{"formula": "Ti4WCo3", "sg": "P4/mmm", "xc": "r2SCAN", "mass per unit volume [g/cc]": 8.380, "mean nearest-neighbour distance [Å]": 2.588, "cell parameter a [Å]": 3.036, "cell length c [Å]": 11.87, "average distance from the W site to its 8 nearest neighbors [Å]": 2.676}
{"formula": "Sc2Te2S", "sg": "C2/c", "xc": "r2SCAN", "mass per unit volume [g/cc]": 4.704, "mean nearest-neighbour distance [Å]": 2.713, "cell parameter a [Å]": 6.828, "lattice parameter b [Å]": 12.08, "cell length c [Å]": 6.767, "β angle of the conventional unit cell [degrees]": 107.4}